SnSrAg2Se4 (I-42m) was studied in rMS-RPBEl, where its density of states N(E) averaged over approximately EF ± 0.2 eV equals 0.031 states/eV per atom. PbWF6 (R-3) was studied in PBEsol, where its density of states N(E) averaged over approximately EF ± 0.2 eV equals 1.772 states/eV per atom. monoclinic niobium ditelluride (C2/m) (+0.75% uniaxial strain parallel to [010]) was studied in SCAN, where its density of states N(E) averaged over approximately EF ± 0.2 eV equals 0.409 states/eV per atom. Within SG4, W2Ta5 (C2/m) (-1.5% (001) biaxial strain) is found to have a density of states N(E) averaged over approximately EF ± 0.2 eV of 0.906 states/eV per atom. TaTiRh2 (P4/mmm) was studied in LDA, where its density of states N(E) averaged over approximately EF ± 0.2 eV equals 1.072 states/eV per atom and its Fermi velocity averaged over the Fermi surface equals 4.311 10⁵ m/s. Within vdW-DF-cx, SnNiIrZr (R3m) (+2.4% uniaxial strain parallel to [11-20]) is found to have a density of states N(E) averaged over approximately EF ± 0.2 eV of 0.793 states/eV per atom and a Fermi velocity averaged over the Fermi surface of 2.932 10⁵ m/s. Within PBEsol+SOC, NiFe3Si4 (R3) is found to have a density of states N(E) averaged over approximately EF ± 0.2 eV of 0.497 states/eV per atom, a maximum local spin moment of 0.651 μ_B and a maximum absolute site-resolved orbital moment m_orb of 0.016 μ_B. TiAgCo2 (P4/mmm) was studied in LDA, where its density of states N(E) averaged over approximately EF ± 0.2 eV equals 0.825 states/eV per atom, its Fermi velocity averaged over the Fermi surface equals 2.018 10⁵ m/s, its near-EF spin polarization equals -78.30 % and its maximum local spin moment equals 0.554 μ_B. Ba2Ag4Sn3P (P-4m2) (+4.5% shear strain between [110] and [001]) was studied in TPSS, where its density of states N(E) averaged over approximately EF ± 0.2 eV equals 0.460 states/eV per atom. Within PBEsol, Nb5Se4 (I4/m) (-0.75% uniaxial strain parallel to [100]) is found to have a density of states N(E) averaged over approximately EF ± 0.2 eV of 0.544 states/eV per atom, an energy relative to the unstrained structure of 0.312 meV per atom and a longitudinal stress in uniaxial tension (+) or compression (−) of -0.670 GPa. Within r2SCAN+D3(BJ), 2H-niobium disulphide (-1% uniaxial strain parallel to [11-20]) is found to have a density of states N(E) averaged over approximately EF ± 0.2 eV of 0.868 states/eV per atom, an energy relative to the unstrained structure of 1.039 meV per atom and a longitudinal stress in uniaxial tension (+) or compression (−) of -1.686 GPa. tantalum metal (Fd-3m) was studied in PBEsol, where its density of states N(E) averaged over approximately EF ± 0.2 eV equals 1.063 states/eV per atom and its energy relative to the Cccm phase equals 10.08 meV per atom. MoC (P-6m2) (on the lattice of VC) was studied in HSE06, where its density of states N(E) averaged over approximately EF ± 0.2 eV equals 0.148 states/eV per atom, its shear modulus (VRH average) equals 333.3 GPa, its E_VRH equals 843.5 GPa, its single-crystal elastic constant C11 equals 906.5 GPa, its single-crystal elastic constant C12 equals 442.3 GPa and its single-crystal elastic constant C13 equals 335.4 GPa. Within LAK, ScHfAl4 (F-43m) is found to have a density of states N(E) averaged over approximately EF ± 0.2 eV of 0.293 states/eV per atom. NiNbTa2Zr2 (C2/m) was studied in LDA (VWN) (remark: doubtful: the average over energy may be far from the value at the Fermi level itself, and can even change the other way), where its density of states N(E) averaged over approximately EF ± 0.2 eV equals 1.002 states/eV per atom. Al3Ni3Co2 (Amm2) (under an applied pressure of 5 GPa) was studied in BEEF-vdW, where its density of states N(E) averaged over approximately EF ± 0.2 eV equals 0.668 states/eV per atom, its near-EF spin polarization equals -52.68 % and its maximum local spin moment equals 0.900 μ_B. Within PBEsol, TiTa2SnC4 (R3m) is found to have a density of states N(E) averaged over approximately EF ± 0.2 eV of 0.141 states/eV per atom. Within HSE06, PdLa2As2 (P63/mmc) (under an applied pressure of 1.5 GPa) is found to have a density of states N(E) averaged over approximately EF ± 0.2 eV of 0.114 states/eV per atom. Within r2SCAN, Ag5Pd4 (C2/m) (-0.75% (001) biaxial strain) is found to have a density of states N(E) averaged over approximately EF ± 0.2 eV of 0.294 states/eV per atom, an energy relative to the unstrained structure of 1.045 meV per atom and an avg. in-plane stress (+ = tension) of -1.318 GPa. Within LDA, Zr4HgC2Bi (P-6m2) is found to have a density of states N(E) averaged over approximately EF ± 0.2 eV of 0.514 states/eV per atom. Zr2TiC2 (Immm) was studied in GAM, where its density of states N(E) averaged over approximately EF ± 0.2 eV equals 0.536 states/eV per atom. Within LDA, Sn2CaKO6 (Cmmm) (in the KCaNb2O6 lattice) is found to have a density of states N(E) averaged over approximately EF ± 0.2 eV of 0.646 states/eV per atom. In4Ti5Si (P4/mmm) was studied in PBEsol, where its density of states N(E) averaged over approximately EF ± 0.2 eV equals 0.777 states/eV per atom. Within r2SCAN+rVV10, Ag3Zr (Pm-3m) is found to have a density of states N(E) averaged over approximately EF ± 0.2 eV of 1.327 states/eV per atom and a Fermi velocity averaged over the Fermi surface of 2.790 10⁵ m/s. Within r2SCAN+D3(BJ), hexagonal ditungsten trinitride (+2.4% uniaxial strain parallel to [0001]) is found to have a density of states N(E) averaged over approximately EF ± 0.2 eV of 0.355 states/eV per atom, an energy relative to the unstrained structure of 1.702 meV per atom and a longitudinal stress in uniaxial tension (+) or compression (−) of 1.829 GPa. Within r2SCAN, Ru2Al3 (I4/mmm) (at 5 GPa) is found to have a density of states N(E) averaged over approximately EF ± 0.2 eV of 0.225 states/eV per atom. MnSc6As2 (P-62m) was studied in HSE06, where its density of states N(E) averaged over approximately EF ± 0.2 eV equals 0.382 states/eV per atom. Pd2Ge (P63/mmc) (in the Pd2Sn lattice) was studied in r2SCAN, where its density of states N(E) averaged over approximately EF ± 0.2 eV equals 0.576 states/eV per atom. Within PBEsol, Pu2SOBr2 (P-4m2) (remark: doubtful) is found to have a density of states N(E) averaged over approximately EF ± 0.2 eV of 1.725 states/eV per atom, a near-EF spin polarization of 100 % and a maximum local spin moment of 4.750 μ_B. Within LAK, PbFeBe4 (F-43m) is found to have a density of states N(E) averaged over approximately EF ± 0.2 eV of 0.177 states/eV per atom. Within TM, Sn2AuNi3Sb (Cm) is found to have a density of states N(E) averaged over approximately EF ± 0.2 eV of 0.471 states/eV per atom. Ir6CrW (P4/mmm) was studied in PBEsol, where its density of states N(E) averaged over approximately EF ± 0.2 eV equals 0.629 states/eV per atom, its near-EF spin polarization equals 46.63 % and its maximum local spin moment equals 2.012 μ_B.